DFT results

According to r2SCAN on HSE06 geometries, Hf on La's site next to N on O's site in hexagonal La2O3 (P-3m1) (charge +1, spin 1/2, on the O site with 6 La at a mean 2.73 Å, about C1 symmetry, nucleus: O with 4 La at 2.36 to 2.48 Å, 4.88 Å from the atom with the most spin) (remark: this charge is never the stable one) has a quadrupole coupling eQVzz/h of ¹⁷O of -0.64 MHz and a net spin on the atom (in its Voronoi cell) of 0.015 electrons.
At the r2SCAN+rVV10 level, the H-covered 4H-SiC(0001) face (H:Si = 1:1 in the top layer) after 12.2 H per nm² are replaced by Cl (lateral cell area of 0.98 nm²) (remark: a rebuilt layer, which a real surface needn't reach; from a provisional projection; on the hexagonally stacked one of this polytype's two terraces) shows a mean ICOHP of the intact back bonds to C before the modification (surface Si bonded to 1 Cl of the added atoms) of -7.02 eV and a mean ICOHP of the intact back bonds to C after the modification (surface Si bonded to 1 Cl of the added atoms) of -7.03 eV.